{"compound": "intermetallic Fe2AuGa", "space_group": "P4/mmm", "method": "GGA-PBEsol", "volume [Å³/atom]": 13.6}
{"compound": "niobium vanadium nitride NbVN2", "space_group": "P-6", "system": "-1.5% biaxial strain in the (0001) plane", "method": "r2SCAN meta-GGA", "calculated band gap [eV]": 0.00}
{"compound": "strontium hafnium tin oxide Sr2HfSnO6", "space_group": "P4/mmm", "method": "r2SCAN meta-GGA", "remark": "doubtful", "hole mass (harmonic mean over directions) [m_e]": 1.392}
{"compound": "ZrSSe", "system": "2D sheet", "method": "GGA-PBEsol", "remark": "without LO-TO splitting", "highest zone-center phonon [cm-1]": 320}
{"compound": "cadmium indium aluminum oxide CdInAlO4", "space_group": "R3m", "system": "+0.75% biaxial strain in the (0001) plane", "method": "GGA-PBEsol", "remark": "doubtful", "hole mass (harmonic mean over directions) [m_e]": 2.724}
{"compound": "NbReS2Se2", "space_group": "P-6m2", "system": "+2% uniaxial strain along [1-100], other dimensions held", "method": "rev-vdW-DF2", "calculated band gap [eV]": 0.00}
{"compound": "SrTaRu2Si2", "space_group": "P4mm", "method": "GGA-PBE", "density of states within about 0.2 eV of the Fermi level [states/eV per atom]": 0.674}
{"compound": "Hf4PtZn", "space_group": "C2/m", "method": "GGA-PBE", "bulk modulus [GPa]": 129}
{"compound": "CdZn7S8", "space_group": "P3m1", "system": "+1.8% shear strain between [0001] and [1-100]", "method": "GGA-PBE", "mean distance to the nearest neighbour [Å]": 2.365, "shortest distance from Cd to its first shell of neighbours [Å]": 2.493, "longest distance from Cd to its first shell of neighbours [Å]": 2.549}
{"compound": "NbSTe", "system": "2D sheet", "method": "GGA-PBEsol", "remark": "doubtful", "work function [eV]": 5.01}
{"compound": "zirconium molybdenum hafnium silicide ZrMo2HfSi4", "space_group": "Pmm2", "system": "at 4 GPa", "method": "r2SCAN meta-GGA", "density of states within about 0.2 eV of the Fermi level [states/eV per atom]": 0.382}
{"compound": "ordered InAs0.5Sb0.5", "space_group": "P-4m2", "method": "PET-OMAD-S (machine-learned potential)", "elastic constant C44 [GPa]": 28.37, "Poisson's ratio (Hill average)": 0.295, "Vickers hardness (empirical estimate) [GPa]": 3.250, "longitudinal speed of sound in a polycrystal [km/s]": 3.619, "transverse speed of sound in a polycrystal [km/s]": 1.953, "elastic Debye temperature [K]": 205.8}
{"compound": "strontium iron molybdenum oxide Sr4FeMoO8", "space_group": "Cmmm", "method": "r2SCAN meta-GGA", "magnetic moment [μB/atom]": 0.29}
{"compound": "sodium barium bismuth oxide NaBa4Bi3O", "space_group": "I4/mcm", "system": "+3% uniaxial strain along [001], other dimensions held", "method": "GGA-PBEsol", "remark": "doubtful: the gap is so narrow that the bands may be inverted", "hole mass (harmonic mean over directions) [m_e]": 0.551}
{"compound": "PbGeSi14", "space_group": "P-42m", "method": "PET-OMAD-S (machine-learned potential)", "remark": "without LO-TO splitting", "highest zone-center phonon [cm-1]": 486}
{"compound": "hcp copper", "space_group": "P63/mmc", "system": "at 9 GPa", "method": "GGA-PBEsol", "lowest optical phonon at the zone centre (negative if imaginary) [cm⁻¹]": 121.8}